Simulation summary

DFT-r2SCAN predicts that YMg<sub>9</sub>Pd<sub>2</sub> in I4<sub>1</sub>/amd, no. 141 has a mean Bader charge (Y) of 1.41 e and a mean Bader charge (Pd) of -4.60 e.
DFT-r2SCAN predicts that BaBiIO<sub>6</sub> in P312, no. 149 has a mean Bader charge (Ba) of 1.71 e, a mean Bader charge (Bi) of 1.98 e, a mean Bader charge (I) of 3.61 e and a mean Bader charge (O) of -1.22 e.
r2SCAN+rVV10 gives Cs<sub>5</sub>PaS<sub>5</sub> in C2, no. 5 a mean Bader charge (Cs) of 0.78 e, a mean Bader charge (Pa) of 2.33 e and a mean Bader charge (S) of -1.25 e.
DFT-r2SCAN predicts that Nb<sub>2</sub>RhIr<sub>9</sub> in P4/mmm, no. 123 has a mean Bader charge (Nb) of 1.66 e, a mean Bader charge (Rh) of 0.15 e and a mean Bader charge (Ir) of -0.39 e.
DFT-r2SCAN gives Ca<sub>4</sub>CdO<sub>5</sub> in C2/m, no. 12 a mean Bader charge (Ca) of 1.53 e, a mean Bader charge (Cd) of 1.17 e and a mean Bader charge (O) of -1.46 e.
DFT-r2SCAN gives Sr<sub>3</sub>GaAl in Pmmn, no. 59 a mean Bader charge (Sr) of 0.94 e, a mean Bader charge (Ga) of -2.14 e and a mean Bader charge (Al) of -0.68 e.
DFT-r2SCAN predicts that Fr<sub>2</sub>TlYbF<sub>6</sub> in Fm-3m, no. 225 has a mean Bader charge (Fr) of 0.93 e, a mean Bader charge (Tl) of 0.88 e, a mean Bader charge (Yb) of 2.29 e and a mean Bader charge (F) of -0.84 e.
DFT-r2SCAN predicts that Ti<sub>4</sub>NbAu<sub>3</sub> in P4/mmm, no. 123 has a mean Bader charge (Ti) of 1.24 e, a mean Bader charge (Nb) of -0.61 e and a mean Bader charge (Au) of -1.45 e.
DFT-r2SCAN predicts that Eu<sub>5</sub>SiO<sub>4</sub>Cl<sub>6</sub> in C2/c, no. 15 has a mean Bader charge (Eu) of 1.60 e, a mean Bader charge (Si) of 3.29 e, a mean Bader charge (O) of -1.60 e and a mean Bader charge (Cl) of -0.82 e.
DFT-r2SCAN predicts that SrCaSn in P63/mmc has a mean Bader charge (Sr) of 1.26 e, a mean Bader charge (Ca) of 1.28 e and a mean Bader charge (Sn) of -2.54 e.
DFT-r2SCAN gives Mo2Rh in I4/mmm a mean Bader charge (Mo) of 0.35 e and a mean Bader charge (Rh) of -0.70 e.
r2SCAN+rVV10 predicts that SiAs4Se8 in F-43m has a mean Bader charge (Si) of 2.14 e, a mean Bader charge (As) of 0.67 e and a mean Bader charge (Se) of -0.60 e.
r2SCAN+rVV10 gives BaBi<sub>3</sub>Sb in P-1, no. 2 a mean Bader charge (Ba) of 1.28 e, a mean Bader charge (Bi) of -0.21 e and a mean Bader charge (Sb) of -0.64 e.
DFT-r2SCAN gives Cr<sub>5</sub>Rh<sub>6</sub>Cu in Immm, no. 71 a mean Bader charge (Cr) of 0.84 e, a mean Bader charge (Rh) of -0.71 e and a mean Bader charge (Cu) of 0.05 e.
DFT-r2SCAN predicts that YbAg in Pm-3m, no. 221 has a mean Bader charge (Yb) of 1.28 e and a mean Bader charge (Ag) of -1.28 e.
r2SCAN+rVV10 gives TlGaBr<sub>4</sub> in P2<sub>1</sub>/c, no. 14 a mean Bader charge (Tl) of 0.73 e, a mean Bader charge (Ga) of 1.40 e and a mean Bader charge (Br) of -0.53 e.
DFT-r2SCAN gives La<sub>2</sub>Co<sub>3</sub>CuGe<sub>4</sub> in P-4m2, no. 115 a mean Bader charge (La) of 1.52 e, a mean Bader charge (Co) of -0.18 e, a mean Bader charge (Cu) of -0.18 e and a mean Bader charge (Ge) of -0.58 e.
DFT-r2SCAN predicts that Cu<sub>3</sub>V<sub>2</sub>O<sub>9</sub>(O<sub>2</sub>) in C2/m, no. 12 has a mean Bader charge (Cu) of 1.37 e, a mean Bader charge (V) of 2.26 e and a mean Bader charge (O) of -0.78 e.
r2SCAN+rVV10 gives BiSb<sub>9</sub> in Cm, no. 8 a mean Bader charge (Bi) of 0.19 e and a mean Bader charge (Sb) of -0.02 e.
r2SCAN+U gives NiRhTaO6 in P42nm a mean Bader charge (Ni) of 1.43 e, a mean Bader charge (Rh) of 1.86 e, a mean Bader charge (Ta) of 3.03 e and a mean Bader charge (O) of -1.05 e.
DFT-r2SCAN gives La<sub>2</sub>Zn<sub>4</sub>Al<sub>3</sub>Ge in P-4m2, no. 115 a mean Bader charge (La) of 1.42 e, a mean Bader charge (Zn) of -0.99 e, a mean Bader charge (Al) of 0.63 e and a mean Bader charge (Ge) of -0.75 e.
DFT-r2SCAN gives SrAl<sub>7</sub> in Fm-3m, no. 225 a mean Bader charge (Sr) of 0.92 e and a mean Bader charge (Al) of -0.13 e.
DFT-r2SCAN gives Mn<sub>2</sub>Fe<sub>3</sub> in P4/mmm, no. 123 a mean Bader charge (Mn) of 0.21 e and a mean Bader charge (Fe) of -0.14 e.
DFT-r2SCAN predicts that CrAu<sub>8</sub>Ga<sub>2</sub> in C2/m, no. 12 has a mean Bader charge (Cr) of 1.03 e, a mean Bader charge (Au) of -0.31 e and a mean Bader charge (Ga) of 0.74 e.
DFT-r2SCAN gives Hf<sub>2</sub>NiAs in P2<sub>1</sub>/m, no. 11 a mean Bader charge (Hf) of 1.52 e, a mean Bader charge (Ni) of -1.47 e and a mean Bader charge (As) of -1.56 e.
r2SCAN+rVV10 predicts that Ba3MnPuS6 in R-3c has a mean Bader charge (Ba) of 1.48 e, a mean Bader charge (Mn) of 1.28 e, a mean Bader charge (Pu) of 1.89 e and a mean Bader charge (S) of -1.27 e.
DFT-r2SCAN gives Pr3InO in Pm-3m a mean Bader charge (Pr) of 1.11 e, a mean Bader charge (In) of -1.82 e and a mean Bader charge (O) of -1.52 e.
DFT-r2SCAN gives Sc<sub>3</sub>RhPt<sub>2</sub>Ga<sub>3</sub> in P-62m, no. 189 a mean Bader charge (Sc) of 1.63 e, a mean Bader charge (Rh) of -1.21 e, a mean Bader charge (Pt) of -1.82 e and a mean Bader charge (Ga) of -0.02 e.
r2SCAN+rVV10 gives C<sub>7</sub>H<sub>6</sub>CuIN<sub>4</sub> in P-1, no. 2 a mean Bader charge (Cu) of 0.58 e, a mean Bader charge (C) of 0.51 e, a mean Bader charge (N) of -1.07 e, a mean Bader charge (H) of 0.12 e and a mean Bader charge (I) of -0.56 e.
DFT-r2SCAN predicts that Sr<sub>3</sub>Cu<sub>6</sub>P<sub>5</sub> in Pmmn, no. 59 has a mean Bader charge (Sr) of 1.39 e, a mean Bader charge (Cu) of 0.15 e and a mean Bader charge (P) of -1.02 e.
DFT-r2SCAN gives Ba3RhN3 in P63/m a mean Bader charge (Ba) of 1.24 e, a mean Bader charge (Rh) of 0.44 e and a mean Bader charge (N) of -1.39 e.
r2SCAN+rVV10 gives NaCe<sub>3</sub>Se<sub>4</sub> in Pm-3m, no. 221 a mean Bader charge (Na) of 0.85 e, a mean Bader charge (Ce) of 1.62 e and a mean Bader charge (Se) of -1.43 e.